{"formula": "near-interfacial V_O defect with one Cl atom added, a-SiO2 on a-InGaZnO4, model #2", "case": "0.5 Å from interface 1 on the amorphous InGaZnO4 side", "xc": "HSE06", "remark": "one site in one model; includes a wider rearrangement of the stack; a lower structure may be missing; not checked against measurements", "energy change on passivation, atoms exchanged with Cl2 molecules, Fermi level at midgap of amorphous InGaZnO4 (negative if exothermic) [eV]": -1.20, "reaction energy of passivation by HCl with release of 1/2 H2, Fermi level at midgap of amorphous InGaZnO4 (negative = exothermic) [eV]": -0.22}
{"formula": "a Si dangling bond (backed by three C) with added Cl near the interface of SiO2 on the polar faces of 4H-SiC", "case": "0.8 Å into the 4H-SiC from interface 1, the Si face, (0001), of 4H-SiC against SiO2", "xc": "HSE06", "remark": "one site in one model; the site was built around H, so may be tight; a lower structure may be missing; not checked against measurements", "passivation energy E_pass vs. Cl2 molecules at EF = Ev + Eg/2 of 4H-SiC (exothermic if negative) [eV]": -1.40, "passivation reaction energy (negative if exothermic) from HCl, releasing 1/2 H2 (Fermi level at mid-gap of 4H-SiC) [eV]": -0.42}
{"formula": "Si dangling bond (backed by three O) with added Cl near the interface of SiO2 on Si(001)", "case": "3.1 Å from interface 1 on the amorphous SiO2 side", "xc": "HSE06", "remark": "one site in one model; the site was built around H, so may be tight; a lower structure may be missing; not checked against measurements", "ΔE_rxn for passivation (ref. molecular Cl2, EF at Si midgap, neg. = exothermic) [eV]": -3.69, "energy of passivation by HCl with elimination of 1/2 H2 (EF midway between the Si VBM and CBM, negative if exothermic) [eV]": -2.71}
{"formula": "O-deficient site (V_O) with added Cl close to the a-Al2O3/a-InGaZnO4 interface", "case": "0.2 Å from interface 1 on the amorphous InGaZnO4 side", "xc": "HSE06", "remark": "one site in one model; a lower structure may be missing; not checked against measurements", "energy change on passivation, atoms exchanged with Cl2 molecules, Fermi level at midgap of amorphous InGaZnO4 (negative if exothermic) [eV]": -0.17, "reaction energy of passivation by HCl with release of 1/2 H2, Fermi level at midgap of amorphous InGaZnO4 (negative = exothermic) [eV]": 0.81}
{"formula": "O vacancy–Cl complex near the amorphous Al2O3/bixbyite In2O3(001) interface", "case": "1.2 Å from interface 1 on the amorphous Al2O3 side", "xc": "r2SCAN", "remark": "one site in one model; a lower structure may be missing; not checked against measurements", "energy change on passivation, with atoms drawn from or returned to molecular Cl2 and the Fermi energy at the bandgap center of bixbyite-phase In2O3 (negative if energy is released) [eV]": -1.23, "passivation reaction energy (negative if exothermic) from HCl, releasing 1/2 H2 (Fermi level at mid-gap of bixbyite In2O3) [eV]": -0.26}